First-principles data

crystal, space group, system, method, isotropic ¹³C hyperfine coupling constant [MHz], anisotropic ¹³C HFC A_aniso (A∥ = A_iso + 2A_aniso) [MHz], local spin population from Voronoi analysis [electrons], l = 0 projected spin population in the atom's PAW sphere [electrons], local p-channel spin population (PAW-sphere projection) [electrons]
4H-SiC, No. 186, "V_Si-Fᵢ associate, 4H polytype, charge -1, spin 1, on the hexagonal site of Si, about Cs symmetry, nucleus: C with 3 Si at 1.81 to 1.83 Å, with the most spin, mean of 3 alike", HSE06, 55.6, 24.3, 0.530, 0.024, 0.276